Simulation summary

Crystal, System, Theory, "Calculated electronic gap of the starting thin slab model, counting surface states [eV]", Slab HOMO energy vs. vacuum before the reaction step [eV], "E_LUMO (slab, before reaction, vs. vacuum) [eV]", "Calculated band gap of the thin slab at the transition state, including surface states [eV]", "Calculated energy gap E_g of the thin slab with its surface states after reaction, before product desorption [eV]"
α-cristobalite SiO2(101) slab terminated by 4.9 single Si–OH groups per nm² of surface, "etch step (*O)3Si(OCH3) + HCl(g) → (*O)2SiCl(OCH3) + *OH (HCl breaking the Si-O back bond), 1.63 nm² cell", HSE06-D3(BJ)//r²SCAN+rVV10, 7.31, -8.57, -1.26, 6.74, 7.03